Calculated properties

Q: What does r2SCAN+rVV10 give for C20H32Cl9In3P4 (P1)?
A: The conduction-band effective mass at 5° to the b direction is 2.7 mₑ, the electron effective mass along a direction 19° from [101] is 9.3 mₑ and the electron effective mass along a direction 19° from [10−1] is 11 mₑ.

Q: What does r2SCAN meta-GGA give for wurtzite BAs?
A: The electron density-of-states effective mass is 1.2 mₑ, the conduction-band effective DOS at room temperature is 3.5e+19 per cm³, the energy separation to the next conduction band is 1.69 eV, the m_h* is 0.38 mₑ, the hole DOS effective mass is 0.60 mₑ and the valence band effective density of states N_v at room temperature is 1.2e+19 per cm³.

Task: estimate the HSE06 hybrid DFT result for ScBiTl2Te4 (P2/m).
Answer: computed minimum direct band gap 1.31 eV and computed band gap including spin-orbit coupling 0.00 eV

Q: What does r2SCAN meta-GGA give for Au2KO4 (I41/a)?
A: The average net Bader charge per K atom is 0.88 e, the average net Bader charge per Au atom is 1.26 e and the average net Bader charge per O atom is -0.85 e.

Q: What does r2SCAN meta-GGA give for Zn6HfSc (Amm2)?
A: The shear modulus is 42.5 GPa, the E is 112 GPa, the Poisson's ratio is 0.32, the ρ is 8.04 g/cc, the hydrostatic bulk modulus is 101 GPa and the A_U is 1.4.

Task: estimate the r2SCAN+rVV10 result for RhBa4I4 (C2/m).
Answer: volume 43.7 Å³ per atom

Task: estimate the r2SCAN+rVV10 result for Ti2SbTe2 (R-3m).
Answer: average net Bader charge per Ti atom 1.39 e, average net Bader charge per Sb atom -1.28 e and average net Bader charge per Te atom -0.75 e

Task: estimate the r2SCAN meta-GGA result for Mn2Pd9Sb (P4/mmm).
Answer: V_zz(Mn) 0.20 ×10²¹ V/m², asymmetry parameter η of the Mn EFG tensor 0.00, Mn quadrupolar coupling constant C_Q (absolute value) 1.57 MHz, highest nuclear quadrupole resonance frequency of manganese 0.470 MHz, V_zz(Sb) 0.80 ×10²¹ V/m² and asymmetry parameter η of the Sb EFG tensor 0.00

Q: What does r2SCAN+rVV10 give for C15H19AgBrN3O (P-1)?
A: The conduction-band effective mass at 2° from the a axis is 2.7 mₑ and the m_e* at 3° from the ab-plane normal is 15 mₑ.

Q: What does r2SCAN meta-GGA give for MnLiFr2H6 (P-3m1)?
A: The formation energy from the elements is -0.27 eV per atom.

Q: What does r2SCAN+rVV10 give for C10H8Cu3I3N2S (P-1)?
A: The nitrogen 2p occupation number per atom is 2.8, the centre of gravity of the occupied N 2p states with respect to the top of the valence band is -6.38 eV, the hydrogen 1s occupation number per atom is 0.6, the centre of gravity of the occupied H 1s states with respect to the top of the valence band is -7.39 eV, the copper 3d occupation number per atom is 9.8 and the centre of gravity of the occupied Cu 3d states with respect to the top of the valence band is -1.52 eV.

Task: estimate the r2SCAN meta-GGA result for PtSrSeO6 (P312).
Answer: shear modulus 52.2 GPa, E 136 GPa, Poisson's ratio 0.31, ρ 6.35 g/cc, hydrostatic bulk modulus 107 GPa and A_U 0.87

Q: What does r2SCAN+SOC give for Sr5Ga6O14 (P21/c)?
A: The valence-band spin splitting is 0.00 meV, the linear spin-splitting coefficient for holes is 0.00 eV Å, the spin splitting Δ_CB is 0.00 meV and the SOC-induced spin-splitting parameter α (conduction band) is 0.00 eV Å.

Q: What does r2SCAN meta-GGA give for GaIn3Zn4Ba2 (P-4m2)?
A: The indium 5p occupation number per atom is 3.1, the DOS-weighted average of E − E_F over occupied In 5p states is -2.07 eV, the gallium 4s occupation number per atom is 1.5, the DOS-weighted average of E − E_F over occupied Ga 4s states is -5.67 eV, the gallium 4p occupation number per atom is 2.7 and the DOS-weighted average of E − E_F over occupied Ga 4p states is -2.30 eV.

Task: estimate the r2SCAN+U shifted to the HSE06 gap result for TlUV2O8 (P-3m1).
Answer: index of refraction at 589 nm for light polarized perpendicular to the c-axis 2.00 and refractive index n in the crystallographic c direction at λ = 589 nm 2.07

Task: estimate the r2SCAN meta-GGA result for Aurivillius-phase Ta2Bi2SrO9 (Cmc21).
Answer: effective hole mass parallel to b 2.9 mₑ, m_h* (∥ c) 3.5 mₑ and a-axis hole effective mass 6.9 mₑ